DFT results

PBE predicts that TiMoC (P3m1) has an a-axis length of 3.015 Å, a c-axis length of 4.822 Å, a crystallographic density Dx of 6.818 g cm⁻³, a mean distance to the closest neighbouring atom of 2.119 Å and a shortest nearest-neighbor distance of 2.116 Å.
PBEsol predicts that a (010)-oriented orthorhombic bismuth selenide surface (Pnma) (6.2 Å thick layer) has a valence band maximum below the vacuum level of 4.92 eV.